1. Ba2IrAu (P21/m): DFT-r2SCAN formation enthalpy -0.52 eV per atom
2. tetragonal Sr<sub>2</sub>Au<sub>4</sub>InSn<sub>3</sub> (P-4m2): DFT-r2SCAN formation enthalpy -0.61 eV per atom
3. rhombohedral Na<sub>4</sub>In<sub>3</sub>AsS<sub>8</sub> (R-3m): DFT-r2SCAN formation enthalpy -0.97 eV per atom
4. monoclinic BaSrSiSe<sub>4</sub> (P2<sub>1</sub>/m): r2SCAN+rVV10 formation enthalpy -1.68 eV per atom
5. rhombohedral Li<sub>8</sub>TcO<sub>6</sub> (R-3): DFT-r2SCAN formation enthalpy -2.00 eV per atom
6. hexagonal LaIr<sub>3</sub>Si<sub>2</sub> (P6/mmm): DFT-r2SCAN formation enthalpy -1.01 eV per atom
7. tetragonal Sc<sub>2</sub>HfRh<sub>5</sub>B<sub>2</sub> (P4/mbm): DFT-r2SCAN formation enthalpy -0.94 eV per atom
8. Ba2In4Ga3Sn (P-4m2): DFT-r2SCAN formation enthalpy -0.47 eV per atom
9. hexagonal Ba<sub>3</sub>Sr<sub>3</sub>AgIn<sub>2</sub> (P-62m): DFT-r2SCAN formation enthalpy -0.27 eV per atom
10. MgZnGaAl2 (I4mm): DFT-r2SCAN formation enthalpy -0.06 eV per atom
11. monoclinic Mn<sub>2</sub>TeI<sub>8</sub> (C2/m): r2SCAN+U+rVV10 formation enthalpy -0.44 eV per atom
12. orthorhombic Gd<sub>2</sub>Nb<sub>3</sub>Ge<sub>4</sub> (Pnma): DFT-r2SCAN formation enthalpy -0.78 eV per atom